Computed values

NiSn₂Pb₂ (space group Immm) was studied in rev-vdW-DF2 (remark: doubtful: it includes the strain energy of another functional's geometry), where its energy of mixing from NiSn4 and NiPb4 in the I4/mmm structure equals -0.370 meV/atom.